First-principles data

h-BN, Mg_B-Mg_B pair, at the measured lattice, charge -1, spin 1/2, about C1 symmetry, nucleus: N with 1 B at 1.38 Å and 2 Mg at 1.92 to 2.00 Å, with the most spin by r2SCAN on HSE06 geometries (remark: this charge is never the stable one; in a test radical the isotropic part was over 25% off the all-electron value) → isotropic hyperfine parameter A_iso of ¹⁴N 51.2 MHz, ¹⁴N anisotropic hyperfine constant b (A∥ = a + 2b) 38.2 MHz